Calculated properties

| compound | case | functional | remark | O 1s binding energy shift without final-state effects, relative to the O average in the defect-free film [eV] | initial-state oxygen 1s core-electron binding energy minus that of the same atom without the defect [eV] |
|---|---|---|---|---|---|
| amorphous phase of InGaZnO₄ (270 K/ps quench) | O atom (bonded to 1 In, 2 Ga and 1 Zn; 2.96 Å from the defect) at interstitial H (charge -1; as H on metal; nearest metals Zn at 1.7 Å, In at 1.9 Å, Zn at 2.6 Å, Ga at 2.8 Å and Ga at 3.0 Å) | r²SCAN | not checked against measurements; a learned potential made the glass; usually not the lowest form at this charge; without the cell's charged background, about 0.2 eV higher per unit of positive charge; with the core hole its sign may differ | 0.25 | -0.04 |
| amorphous In-Ga-Zn oxide (In:Ga:Zn = 2:1:1) | O atom (bonded to 2 In, 1 Ga and 1 Zn; 3.13 Å from the defect) at an O vacancy holding two H (charge 0; as two H on metals; the missing O was bonded to 1 In, 1 Ga and 1 Zn; nearest metals Zn at 1.5 Å, Ga at 2.0 Å, In at 2.2 Å, Ga at 2.8 Å and Zn at 3.7 Å) | r²SCAN | not checked against measurements; a learned potential made the glass; with the core hole its sign may differ | 0.13 | -0.07 |
| Ga-Zn-O in the amorphous phase (Ga:Zn at. ratio 1:2) | O atom (bonded to 1 Ga and 3 Zn; 3.14 Å from the defect) at an O vacancy (charge 0; the missing O was bonded to 2 Ga and 2 Zn; nearest metals Ga at 1.6 Å, Ga at 1.7 Å, Zn at 2.6 Å, Zn at 2.8 Å and Zn at 3.3 Å) | r²SCAN | not checked against measurements; a learned potential made the glass; includes a lasting rearrangement of the glass; with the core hole its sign may differ | 0.36 | -0.09 |
| In-Zn-O in the amorphous phase (In:Zn at. ratio 1:1) | O atom (bonded to 2 In and 1 Zn; 3.42 Å from the defect) at interstitial H (charge +1; as a hydroxyl; nearest metals Zn at 2.5 Å, Zn at 2.6 Å, Zn at 2.6 Å, Zn at 2.7 Å and Zn at 2.7 Å) | r²SCAN | not checked against measurements; a learned potential made the glass; the structure isn't a minimum in HSE06; includes a lasting rearrangement of the glass; without the cell's charged background, about 0.2 eV higher per unit of positive charge; with the core hole its sign may differ | -0.36 | 0.04 |
| In-Ga-O in the amorphous phase (In:Ga at. ratio 2:1) | O atom (bonded to 3 In and 1 Ga; 3.86 Å from the defect) (the lower in shift of 2 such) at interstitial H (charge -1; as a hydroxyl; nearest metals Ga at 2.3 Å, In at 2.6 Å, Ga at 2.7 Å, In at 3.0 Å and Ga at 3.5 Å) | r²SCAN | not checked against measurements; a learned potential made the glass; it may ionize in a larger cell; metals trap two of the electrons, and in HSE06 such forms are almost never as stable as charge +1; includes a lasting rearrangement of the glass; without the cell's charged background, about 0.2 eV higher per unit of positive charge; with the core hole its sign may differ | -0.01 | 0.08 |
| amorphous In-Ga-Zn-O (In:Ga:Zn = 1:2:1) | O atom (bonded to 3 In and 1 Ga; 3.86 Å from the defect) at interstitial H (charge -1; as a hydroxyl; nearest metals Zn at 2.3 Å, Zn at 2.4 Å, Ga at 2.5 Å, In at 2.7 Å and In at 3.0 Å) | r²SCAN | not checked against measurements; a learned potential made the glass; metals trap two of the electrons, and in HSE06 such forms are almost never as stable as charge +1; without the cell's charged background, about 0.2 eV higher per unit of positive charge; with the core hole its sign may differ | 0.55 | -0.21 |